DFT results

formula & symmetry & case & functional & calculated electronic band gap [eV] \\
\hline
InGa₃As₂Sb₂ & Amm2 & under 8 GPa & PBEsol+D3 & 0.0 \\